{"compound": "AgB2LiSi2", "space_group": "P-3m1, #164", "method": "HSE06", "calculated band-gap energy [eV]": 0.0}
{"compound": "AlO6Pb2Ta", "space_group": "P4/mmm, #123", "method": "GW (G₀W₀@PBE)", "calculated band-gap energy [eV]": 2.8}
{"compound": "SiPCl", "space_group": "Ima2", "method": "PET-MAD-S 1.6+D3(BJ) (machine-learned potential)", "remark": "doubtful: it relaxed to a cell whose proportions differ from the given one's by over 8%", "formation energy from the elements [eV/atom]": -0.3}
{"compound": "BiCuS2", "space_group": "Pnma, #62", "system": "+3.6% biaxial strain parallel to (001)", "method": "PBE", "remark": "doubtful: the gap is so narrow that the bands may be inverted", "orientationally averaged effective hole mass (harmonic average) [mₑ]": 1.856}
{"compound": "Mo2W", "space_group": "P-3m1, #164", "system": "uniaxial strain ∥ [0001]: -1.5%", "method": "PBEsol", "electronic density of states near the Fermi level (within about 0.2 eV) [states/eV per atom]": 0.548, "average Fermi velocity [10⁵ m/s]": 7.695, "strain energy [meV per atom]": 4.069, "uniaxial stress (tension positive) [GPa]": -5.347}
{"compound": "AuScI4", "space_group": "C2/m", "system": "at 3 GPa", "method": "PBE+D3(BJ)", "calculated band-gap energy [eV]": 0.1}
{"compound": "MgO5Sb2", "space_group": "Cmcm, #63", "method": "MACE-MPA-0 (machine-learned potential)", "minimum optical phonon frequency ω_min at the Γ point (imaginary modes negative) [cm⁻¹]": -204.8}
{"compound": "NbO4V", "space_group": "Cmmm, #65", "method": "PBE", "magnetic moment per atom [μB/atom]": 0.3}
{"compound": "CuMn5Se6", "space_group": "R-3, #148", "method": "LDA", "remark": "not the ground state", "volume [Å3/atom]": 17}
{"compound": "AsBaCo2O8P", "space_group": "R3, #146", "method": "PBE", "formation energy from the elements [eV/atom]": -1.7}
{"compound": "As2Fe2K", "space_group": "I4/mmm, #139", "system": "uniaxial strain ∥ [100]: -0.5%", "method": "SevenNet-0 (machine-learned potential)", "volume [Å3/atom]": 20}
{"compound": "AgGaS4Zn2", "space_group": "Pmn21, #31", "method": "PET-OMAD-S (machine-learned potential)", "volume [Å3/atom]": 20}
{"compound": "AsBaCeNaO6", "space_group": "F-43m, #216", "method": "HSE06", "calculated band-gap energy [eV]": 3.7}
{"compound": "AlCoNb2S2", "space_group": "Pm, #6", "system": "uniaxial strain ∥ [100]: -0.5%", "method": "PBE", "electronic density of states near the Fermi level (within about 0.2 eV) [states/eV per atom]": 0.382, "strain energy [meV per atom]": 0.299, "uniaxial stress (tension positive) [GPa]": -1.183}
{"compound": "cubic AlLaO3", "space_group": "Pm-3m, #221", "system": "+1.2% biaxial strain parallel to (111)", "method": "PBEsol", "remark": "doubtful", "orientationally averaged effective hole mass (harmonic average) [mₑ]": 0.890}
{"compound": "GeS4Sb2", "space_group": "R3m, #160", "system": "under uniaxial strain of +4.5% in the [11-20] direction, other dimensions fixed", "method": "rev-vdW-DF2", "average nearest-neighbor distance [Å]": 2.649, "shortest S nearest-neighbour distance [Å]": 2.500, "d_max from S to its first coordination shell [Å]": 2.943}